First-principles data

2H-WSe₂ (#194) (+2.4% biaxial strain in (0001), no Poisson relaxation) was studied in PET-OMAD-S+D3(BJ) (machine-learned potential), where its E_strain equals 17.47 meV atom⁻¹ and its mean in-plane stress σ_∥ (positive = tensile) equals 5.867 GPa.
CuZr (Cm) (+1.6% uniaxial strain along [100]) was studied in MACE-MPA-0 (machine-learned potential), where its E_strain equals 0.660 meV atom⁻¹ and its applied uniaxial stress (σ > 0 for tension) equals 0.735 GPa.
Pb₃Mg₂S₄Se (#44) (+2.25% [001]/[100] shear strain) was studied in PET-OMat-S (machine-learned potential), where its E_strain equals -1.810 meV atom⁻¹ and its shear stress τ equals 0.089 GPa.
Within MACE-MPA-0 (machine-learned potential), AlGaIn₂O₆ (#187) ((0001) in-plane biaxial strain of -1.5%) is found to have an E_strain of 5.031 meV atom⁻¹ and a mean in-plane stress σ_∥ (positive = tensile) of -4.762 GPa.
Within DFT-PBEsol, an atomically thin sheet of W₃MoS₂Se₆ (biaxially strained in plane by +2%) is found to have an E_strain of 11.09 meV atom⁻¹ and an average in-plane stress (tensile positive) of 2.902 N/m.
W₅GeSi₂ (#46) ((100) in-plane biaxial strain of -1.2%) was studied in PET-MAD-S 1.6 (machine-learned potential), where its E_strain equals 7.428 meV atom⁻¹ and its mean in-plane stress σ_∥ (positive = tensile) equals -6.841 GPa.
Within PET-MAD-S 1.6 (machine-learned potential), Ti₄ZrN₅ (#87) (uniaxial strain ε = -1.2% along [100]) is found to have an E_strain of 2.116 meV atom⁻¹ and an applied uniaxial stress (σ > 0 for tension) of -5.470 GPa.
Within PET-MAD-S 1.6+D3(BJ) (machine-learned potential), Ba2HfPbO6 (P4/mmm) (+3% biaxial strain in the (001) plane) is found to have an E_strain of 24.79 meV atom⁻¹ and a mean in-plane stress σ_∥ (positive = tensile) of 8.201 GPa.
Within PET-OMat-S (machine-learned potential), HfGe2NbO8 (C222) (+1.2% uniaxial strain along [010]) is found to have an E_strain of 0.898 meV atom⁻¹ and an applied uniaxial stress (σ > 0 for tension) of 1.839 GPa.
Within DFT-PBE, GaInPAs (#156) (+1.8% [11̄00]/[112̄0] shear strain) is found to have an E_strain of 0.733 meV atom⁻¹ and a shear stress τ of 0.548 GPa.
Mg2Zn4SSe5 (P3m1) (+1.6% biaxial strain in the (0001) plane, other dimensions held) was studied in DFT-PBE, where its E_strain equals 4.595 meV atom⁻¹ and its mean in-plane stress σ_∥ (positive = tensile) equals 1.846 GPa.
Within DFT-PBEsol, ZnCdTe₂ (#156) (uniaxial strain ε = +0.75% along [112̄0]) is found to have an E_strain of 0.231 meV atom⁻¹ and an applied uniaxial stress (σ > 0 for tension) of 0.358 GPa.
WGeSi (Amm2) (+1% uniaxial strain along [010]) was studied in SevenNet-l3i5 (machine-learned potential), where its E_strain equals 1.344 meV atom⁻¹ and its applied uniaxial stress (σ > 0 for tension) equals 2.944 GPa.
Within PET-MAD-S 1.6 (machine-learned potential), Sn₂HfBa₃O₉ (#123) (uniaxial strain ε = -0.5% along [110]) is found to have an E_strain of 0.257 meV atom⁻¹ and an applied uniaxial stress (σ > 0 for tension) of -1.207 GPa.
Within PBE+D3(BJ), Ta2Mo2O11 (R-3m) (+2.25% uniaxial strain along [11-20]) is found to have an E_strain of 2.798 meV atom⁻¹ and an applied uniaxial stress (σ > 0 for tension) of 2.616 GPa.
Within SevenNet-l3i5 (machine-learned potential), AgNi (#166) ((112̄0) in-plane biaxial strain of +2%) is found to have an E_strain of 7.203 meV atom⁻¹ and a mean in-plane stress σ_∥ (positive = tensile) of 3.845 GPa.
SnGeSi₂O₈ (#10) (uniaxial strain ε = +1% along [010]) was studied in DFT-PBE, where its E_strain equals 1.071 meV atom⁻¹ and its applied uniaxial stress (σ > 0 for tension) equals 3.774 GPa.
TaHf₅N₆ (#38) ((001) in-plane biaxial strain of +0.8%) was studied in SevenNet-0 (machine-learned potential), where its E_strain equals 2.120 meV atom⁻¹ and its mean in-plane stress σ_∥ (positive = tensile) equals 3.671 GPa.
Within MACE-MPA-0 (machine-learned potential), PdCo₃Te₄ (#10) (-3.6% biaxial strain in (100), no Poisson relaxation) is found to have an E_strain of 39.88 meV atom⁻¹ and a mean in-plane stress σ_∥ (positive = tensile) of -10.16 GPa.
Li2TaNbO6 (R3) (+3% uniaxial strain along [0001]) was studied in PET-OMAD-S (machine-learned potential), where its E_strain equals 5.941 meV atom⁻¹ and its applied uniaxial stress (σ > 0 for tension) equals 5.993 GPa.
Within rev-vdW-DF2, a sheet of BiSbSe3 (+4% biaxial strain in its plane) is found to have an E_strain of 23.80 meV atom⁻¹ and an average in-plane stress (tensile positive) of 2.964 N/m.
rutile TiO2 (P42/mnm) (-1.2% biaxial strain in the (100) plane) was studied in DFT-PBEsol, where its E_strain equals 3.034 meV atom⁻¹ and its mean in-plane stress σ_∥ (positive = tensile) equals -3.740 GPa.
Within SevenNet-l3i5+D3(BJ) (machine-learned potential), Al₂YLaO₆ (#155) (uniaxial strain ε = -0.5% along [0001]) is found to have an E_strain of 0.266 meV atom⁻¹ and an applied uniaxial stress (σ > 0 for tension) of -1.617 GPa.
Within DFT-PBE, ZnBeO₂ (#156) (uniaxial strain ε = -1.5% along [11̄00]) is found to have an E_strain of 0.984 meV atom⁻¹ and an applied uniaxial stress (σ > 0 for tension) of -2.416 GPa.